Within HSE06, a 2D sheet of WS₂ is found to have a computed minimum direct energy gap of 2.460 eV. triclinic MoTe₄Br in #2 (at 4 GPa) was studied in PBE, where its m_e* equals 0.34 m_0.